Formula & Symmetry & Method & Result \\
\hline
monoclinic Y$_6$SnGe$_2$S$_3$ & C2/m & r2SCAN & per-atom electron population of the occupied Y(4d) states 2.0; centroid of the occupied Y 4d PDOS (E$_F$ = 0) -2.75 eV; per-atom electron population of the occupied Sn(5s) states 1.3; centroid of the occupied Sn 5s PDOS (E$_F$ = 0) -7.16 eV; per-atom electron population of the occupied Sn(5p) states 3.1; centroid of the occupied Sn 5p PDOS (E$_F$ = 0) -1.50 eV \\
AgCu(BF4)2 & P-3m1 & r2SCAN & per-atom electron population of the occupied F(2p) states 5.6; occupied F 2p band center relative to the valence band maximum -7.38 eV \\
triclinic C$_{17}$H$_{15}$BrO$_2$S & P-1 & r²SCAN+rVV10 & per-atom electron population of the occupied C(2p) states 2.8; occupied C 2p band center relative to the valence band maximum -4.95 eV; per-atom electron population of the occupied H(1s) states 0.7; occupied H 1s band center relative to the valence band maximum -5.56 eV; per-atom electron population of the occupied O(2p) states 4.5; occupied O 2p band center relative to the valence band maximum -4.28 eV \\
tetragonal EuIr$_2$Si$_2$ & I4/mmm & r2SCAN & per-atom electron population of the occupied Eu(5d) states 2.0; centroid of the occupied Eu 5d PDOS (E$_F$ = 0) -3.81 eV; per-atom electron population of the occupied Eu(4f) states 6.7; centroid of the occupied Eu 4f PDOS (E$_F$ = 0) -0.43 eV; per-atom electron population of the occupied Ir(5d) states 8.1; centroid of the occupied Ir 5d PDOS (E$_F$ = 0) -3.65 eV \\
rhombohedral CdMn$_2$TiO$_6$ & R3 & r²SCAN+U & per-atom electron population of the occupied Cd(4d) states 9.9; occupied Cd 4d band center relative to the valence band maximum -7.68 eV; per-atom electron population of the occupied Mn(3d) states 5.0; occupied Mn 3d band center relative to the valence band maximum -3.81 eV; per-atom electron population of the occupied Ti(3d) states 1.9; occupied Ti 3d band center relative to the valence band maximum -4.30 eV \\
hexagonal SrYPt$_2$As$_2$ & P6$_3$/mmc & r2SCAN & per-atom electron population of the occupied Y(4d) states 1.9; centroid of the occupied Y 4d PDOS (E$_F$ = 0) -3.02 eV; per-atom electron population of the occupied Pt(5d) states 9.1; centroid of the occupied Pt 5d PDOS (E$_F$ = 0) -3.32 eV; per-atom electron population of the occupied As(4s) states 1.6; centroid of the occupied As 4s PDOS (E$_F$ = 0) -11.50 eV \\
monoclinic Sr$_3$GaSn$_3$ & C2/m & r2SCAN & per-atom electron population of the occupied Ga(4s) states 1.3; centroid of the occupied Ga 4s PDOS (E$_F$ = 0) -6.60 eV; per-atom electron population of the occupied Ga(4p) states 2.4; centroid of the occupied Ga 4p PDOS (E$_F$ = 0) -3.20 eV; per-atom electron population of the occupied Sn(5s) states 1.6; centroid of the occupied Sn 5s PDOS (E$_F$ = 0) -7.36 eV \\
orthorhombic Cs$_2$CuBr$_2$Cl$_2$ & Cmce & r²SCAN+U+rVV10 & per-atom electron population of the occupied Cl(3p) states 5.6; occupied Cl 3p band center relative to the valence band maximum -1.79 eV \\
tetragonal MnCu$_5$Sn$_2$ & P4/mmm & r2SCAN & per-atom electron population of the occupied Sn(5p) states 3.5; centroid of the occupied Sn 5p PDOS (E$_F$ = 0) -4.12 eV \\
orthorhombic NiPtCuGa & Pmmm & r2SCAN & per-atom electron population of the occupied Ga(4s) states 1.3; centroid of the occupied Ga 4s PDOS (E$_F$ = 0) -7.28 eV; per-atom electron population of the occupied Ga(4p) states 2.4; centroid of the occupied Ga 4p PDOS (E$_F$ = 0) -4.63 eV \\
monoclinic CuAuF$_5$ & C2/c & r²SCAN+U+rVV10 & per-atom electron population of the occupied Cu(3d) states 9.1; occupied Cu 3d band center relative to the valence band maximum -2.92 eV; per-atom electron population of the occupied Au(5d) states 8.6; occupied Au 5d band center relative to the valence band maximum -2.78 eV; per-atom electron population of the occupied F(2p) states 5.6; occupied F 2p band center relative to the valence band maximum -3.03 eV \\
LiPaAt6 & C2 & r²SCAN+rVV10 & per-atom electron population of the occupied Pa(6d) states 2.8; occupied Pa 6d band center relative to the valence band maximum -2.99 eV; per-atom electron population of the occupied Pa(5f) states 1.7; occupied Pa 5f band center relative to the valence band maximum -0.97 eV; per-atom electron population of the occupied At(6p) states 5.1; occupied At 6p band center relative to the valence band maximum -1.56 eV \\
orthorhombic Y$_5$Ni$_2$Au$_2$ & Cmce & r2SCAN & per-atom electron population of the occupied Y(4d) states 2.1; centroid of the occupied Y 4d PDOS (E$_F$ = 0) -1.97 eV; per-atom electron population of the occupied Ni(3d) states 8.9; centroid of the occupied Ni 3d PDOS (E$_F$ = 0) -1.95 eV; per-atom electron population of the occupied Au(5d) states 9.5; centroid of the occupied Au 5d PDOS (E$_F$ = 0) -5.16 eV \\
AgF3 & P6122 & r2SCAN & per-atom electron population of the occupied Ag(4d) states 8.9; occupied Ag 4d band center relative to the valence band maximum -3.50 eV; per-atom electron population of the occupied F(2p) states 5.5; occupied F 2p band center relative to the valence band maximum -2.83 eV \\
hexagonal Sc$_3$MgC & P6$_3$/mmc & r2SCAN & per-atom electron population of the occupied Sc(3d) states 1.8; centroid of the occupied Sc 3d PDOS (E$_F$ = 0) -1.62 eV; per-atom electron population of the occupied C(2p) states 3.5; centroid of the occupied C 2p PDOS (E$_F$ = 0) -2.72 eV \\
hexagonal Mg$_6$PdBi$_2$ & P-62m & r2SCAN & per-atom electron population of the occupied Pd(4d) states 9.7; centroid of the occupied Pd 4d PDOS (E$_F$ = 0) -3.28 eV; per-atom electron population of the occupied Bi(6s) states 1.9; centroid of the occupied Bi 6s PDOS (E$_F$ = 0) -11.13 eV; per-atom electron population of the occupied Bi(6p) states 4.7; centroid of the occupied Bi 6p PDOS (E$_F$ = 0) -2.65 eV \\
orthorhombic Y$_3$RuZn$_2$ & Cmmm & r2SCAN & per-atom electron population of the occupied Y(4d) states 2.3; centroid of the occupied Y 4d PDOS (E$_F$ = 0) -1.79 eV; per-atom electron population of the occupied Ru(4d) states 7.5; centroid of the occupied Ru 4d PDOS (E$_F$ = 0) -1.77 eV; per-atom electron population of the occupied Zn(3d) states 9.9; centroid of the occupied Zn 3d PDOS (E$_F$ = 0) -7.21 eV \\
rhombohedral CsCuF$_6$ & R-3m & r2SCAN & per-atom electron population of the occupied Cs(5p) states 5.9; occupied Cs 5p band center relative to the valence band maximum -3.40 eV; per-atom electron population of the occupied Cu(3d) states 8.4; occupied Cu 3d band center relative to the valence band maximum -5.05 eV; per-atom electron population of the occupied F(2p) states 5.5; occupied F 2p band center relative to the valence band maximum -1.43 eV \\
rhombohedral Ba$_3$SrIrO$_6$ & R-3c & r2SCAN & per-atom electron population of the occupied Ba(5p) states 5.9; occupied Ba 5p band center relative to the valence band maximum -12.26 eV; per-atom electron population of the occupied Ir(5d) states 6.7; occupied Ir 5d band center relative to the valence band maximum -3.40 eV; per-atom electron population of the occupied O(2p) states 5.1; occupied O 2p band center relative to the valence band maximum -3.12 eV \\
orthorhombic Hf$_2$ZrCo & Cmcm & r2SCAN & per-atom electron population of the occupied Hf(5d) states 3.1; centroid of the occupied Hf 5d PDOS (E$_F$ = 0) -1.84 eV; per-atom electron population of the occupied Zr(4d) states 3.1; centroid of the occupied Zr 4d PDOS (E$_F$ = 0) -1.65 eV; per-atom electron population of the occupied Co(3d) states 7.8; centroid of the occupied Co 3d PDOS (E$_F$ = 0) -2.24 eV \\
orthorhombic Ca$_2$AgGa$_5$ & Cmcm & r2SCAN & per-atom electron population of the occupied Ag(4d) states 9.8; centroid of the occupied Ag 4d PDOS (E$_F$ = 0) -5.36 eV; per-atom electron population of the occupied Ga(4s) states 1.2; centroid of the occupied Ga 4s PDOS (E$_F$ = 0) -6.43 eV; per-atom electron population of the occupied Ga(4p) states 2.4; centroid of the occupied Ga 4p PDOS (E$_F$ = 0) -3.31 eV \\
trigonal CaYPt$_2$P$_2$ & P-3m1 & r2SCAN & per-atom electron population of the occupied Y(4d) states 2.0; centroid of the occupied Y 4d PDOS (E$_F$ = 0) -3.28 eV; per-atom electron population of the occupied Pt(5d) states 9.1; centroid of the occupied Pt 5d PDOS (E$_F$ = 0) -3.81 eV; per-atom electron population of the occupied P(3p) states 4.0; centroid of the occupied P 3p PDOS (E$_F$ = 0) -3.86 eV \\
Ta2Fe5AlB2 & P4/mbm & r2SCAN & per-atom electron population of the occupied Ta(5d) states 3.9; centroid of the occupied Ta 5d PDOS (E$_F$ = 0) -3.08 eV; per-atom electron population of the occupied Fe(3d) states 7.0; centroid of the occupied Fe 3d PDOS (E$_F$ = 0) -1.89 eV; per-atom electron population of the occupied Al(3p) states 2.4; centroid of the occupied Al 3p PDOS (E$_F$ = 0) -3.53 eV \\
Sc3Ni4B4C3 & I4/mmm & r2SCAN & per-atom electron population of the occupied C(2p) states 3.4; centroid of the occupied C 2p PDOS (E$_F$ = 0) -3.74 eV \\
monoclinic PuZrN$_2$Te & P2$_1$/m & r2SCAN & per-atom electron population of the occupied Pu(6d) states 1.8; centroid of the occupied Pu 6d PDOS (E$_F$ = 0) -3.82 eV; per-atom electron population of the occupied Pu(5f) states 5.0; centroid of the occupied Pu 5f PDOS (E$_F$ = 0) -1.70 eV; per-atom electron population of the occupied Zr(4d) states 2.2; centroid of the occupied Zr 4d PDOS (E$_F$ = 0) -3.74 eV \\
monoclinic RbTlPuCl$_6$ & Cc & r²SCAN+U & per-atom electron population of the occupied Pu(5f) states 4.8; occupied Pu 5f band center relative to the valence band maximum -1.47 eV; per-atom electron population of the occupied Cl(3p) states 5.4; occupied Cl 3p band center relative to the valence band maximum -1.41 eV \\
monoclinic Sr$_2$CuF$_7$ & C2/c & r2SCAN & per-atom electron population of the occupied Cu(3d) states 8.8; occupied Cu 3d band center relative to the valence band maximum -2.73 eV; per-atom electron population of the occupied F(2p) states 5.7; occupied F 2p band center relative to the valence band maximum -1.94 eV \\
triclinic C$_{10}$H$_{16}$BrN$_2$S$_4$Sb & P-1 & r²SCAN+rVV10 & per-atom electron population of the occupied N(2p) states 3.2; occupied N 2p band center relative to the valence band maximum -5.66 eV; per-atom electron population of the occupied H(1s) states 0.7; occupied H 1s band center relative to the valence band maximum -5.38 eV; per-atom electron population of the occupied Sb(5s) states 1.9; occupied Sb 5s band center relative to the valence band maximum -7.50 eV \\
Sr2Au3Sn & Pmm2 & r2SCAN & per-atom electron population of the occupied Au(5d) states 9.8; centroid of the occupied Au 5d PDOS (E$_F$ = 0) -4.48 eV; per-atom electron population of the occupied Sn(5s) states 1.7; centroid of the occupied Sn 5s PDOS (E$_F$ = 0) -7.35 eV; per-atom electron population of the occupied Sn(5p) states 3.4; centroid of the occupied Sn 5p PDOS (E$_F$ = 0) -2.32 eV \\
orthorhombic Y$_3$Pt$_4$Si$_4$ & Immm & r2SCAN & per-atom electron population of the occupied Y(4d) states 2.0; centroid of the occupied Y 4d PDOS (E$_F$ = 0) -2.82 eV; per-atom electron population of the occupied Pt(5d) states 9.0; centroid of the occupied Pt 5d PDOS (E$_F$ = 0) -4.27 eV; per-atom electron population of the occupied Si(3p) states 3.0; centroid of the occupied Si 3p PDOS (E$_F$ = 0) -3.76 eV \\
tetragonal BaIrAgGa$_2$ & P4/mmm & r2SCAN & per-atom electron population of the occupied Ba(5p) states 5.9; centroid of the occupied Ba 5p PDOS (E$_F$ = 0) -14.50 eV; per-atom electron population of the occupied Ir(5d) states 8.1; centroid of the occupied Ir 5d PDOS (E$_F$ = 0) -3.20 eV; per-atom electron population of the occupied Ag(4d) states 9.9; centroid of the occupied Ag 4d PDOS (E$_F$ = 0) -4.83 eV \\
tetragonal Sr$_4$SbAsO & I4mm & r²SCAN+rVV10 & per-atom electron population of the occupied Sb(5s) states 1.8; occupied Sb 5s band center relative to the valence band maximum -7.96 eV; per-atom electron population of the occupied Sb(5p) states 5.0; occupied Sb 5p band center relative to the valence band maximum -1.08 eV; per-atom electron population of the occupied As(4s) states 1.8; occupied As 4s band center relative to the valence band maximum -9.09 eV \\